DFT results

[BLYP] monticellite (CaMgSiO4) (Pnma, #62): C33 = 206 GPa, C44 = 53.4 GPa, C66 = 48.2 GPa
[LDA] Ca3Fe2Si3O12 (Ia-3d): C33 = 286 GPa, C44 = 79.9 GPa, C66 = 79.9 GPa; vs observed: C44 = 85 GPa (andradite, garnet, single crystal, 298 K, 96 mol% andradite)
[optB86b-vdW] rock-salt SnTe (Fm-3m): C33 = 128 GPa, C44 = 16.2 GPa, C66 = 16.2 GPa; vs observed: C44 = 9.7 GPa (single crystal)
[HSE06+D3] sodalite-type Ca4Al6WO16 (I-43m, #217) (remark: D3 may have made this false): C33 = 117 GPa, C44 = 56.8 GPa, C66 = 56.8 GPa
[LAK] C15 LaAl2: C33 = 153 GPa, C44 = 44.1 GPa, C66 = 44.1 GPa
[BLYP] zinc-blende ZnS (F-43m): C33 = 88.2 GPa, C44 = 44.3 GPa, C66 = 44.3 GPa; vs observed: C44 = 46.2 GPa (cubic ZnS structure)
[HSE06] B4 Mn1 (P2_1/c, #14): C33 = 558 GPa, C44 = 264 GPa, C66 = 271 GPa
[rev-vdW-DF2] MgAgAs-type HfNiSn: C33 = 250 GPa, C44 = 74.8 GPa, C66 = 74.8 GPa
[B3LYP] CaCu5-type LaNi5 (P6/mmm, #191): C33 = 194 GPa, C44 = 47.2 GPa, C66 = 36.8 GPa; vs observed: C33 = 230 GPa (hexagonal), C44 = 59.9 GPa (hexagonal)
[PBE+D3] B1 MgS: C33 = 163 GPa, C44 = 56.5 GPa, C66 = 56.5 GPa
[r²SCAN+D4] 3C-GaP: C33 = 145 GPa, C44 = 74.3 GPa, C66 = 74.3 GPa; vs observed: C44 = 70.5 GPa (single crystal, 298 K)
[rev-vdW-DF2] rock-salt AgBr (Fm-3m): C33 = 69.8 GPa, C44 = 6.7 GPa, C66 = 6.7 GPa; vs observed: C44 = 7.28 GPa (rock salt, single crystal)